We ran HISS on TlGa₄AlP₆ (P3m1, no. 156) and found that its effective mass of electrons is 0.34 m_e.